rev-vdW-DF2 predicts that arsenic(III) iodide (AsI3) (No. 148) (uniaxial strain ∥ [1-100]: +1.6%, transverse dimensions constant) (remark: doubtful) has a hole mass (harmonic mean over directions) of 0.872 m_e.

PBEsol predicts that a nanosheet of copper tungsten sulfide (Cu2WS4) (εyy = +4%, other strain components zero, y in-plane and ⊥ shortest lattice vector) has a hole mass (harmonic mean over directions) of 0.573 m_e, an energy relative to the unstrained cell of 10.91 meV/atom and a uniaxial stress, positive in tension of 2.099 N/m.

RPBE predicts that ordered Sn0.25Si0.75O2 (No. 5) (remark: doubtful) has a hole mass (harmonic mean over directions) of 4.211 m_e.

PBEsol gives Sc2PbS4 (Pnma) (+2.4% biaxial strain in the (001) plane) a hole mass (harmonic mean over directions) of 0.616 m_e, an energy relative to the unstrained cell of 8.101 meV/atom and a mean in-plane stress, positive in tension of 2.553 GPa.

PBEsol gives potassium fluorohafnate (K2HfF6) (No. 15) ((001)-plane biaxial strain: +2%) (remark: doubtful) a hole mass (harmonic mean over directions) of 8.765 m_e.

PBEsol gives AuCu2I3 (No. 156) (-2.4% uniaxial deformation along [11-20]) a hole mass (harmonic mean over directions) of 0.315 m_e, an energy relative to the unstrained cell of 1.715 meV/atom and a uniaxial stress, positive in tension of -0.768 GPa.

LDA gives AgAlC2O6 (R-3) (remark: doubtful) a hole mass (harmonic mean over directions) of 3.008 m_e.

PBEsol gives InAl3PAs3 (No. 6) (uniaxial strain ∥ [001]: -2.4%, transverse dimensions constant) a hole mass (harmonic mean over directions) of 0.247 m_e, an energy relative to the unstrained cell of 5.465 meV/atom and a uniaxial stress, positive in tension of -3.047 GPa.

r2SCAN+D3(BJ)-ATM gives yavapaiite-type BaSnP2O8 (uniaxial strain ∥ [001]: +2.4%, transverse dimensions constant) (remark: doubtful) a hole mass (harmonic mean over directions) of 2.339 m_e.

PBEsol gives Pb2TiSnO6 (I4mm) (+1.6% biaxial strain in the (001) plane, other dimensions held) a hole mass (harmonic mean over directions) of 0.682 m_e, an energy relative to the unstrained cell of 6.453 meV/atom and a mean in-plane stress, positive in tension of 5.200 GPa.

PBE+D3(BJ) predicts that LiAg7O4 (No. 12) has a hole mass (harmonic mean over directions) of 0.474 m_e.

PBE gives Pb3Zn3SSe5 (P3m1) (remark: doubtful: the gap is so narrow that the bands may be inverted) a hole mass (harmonic mean over directions) of 1.143 m_e.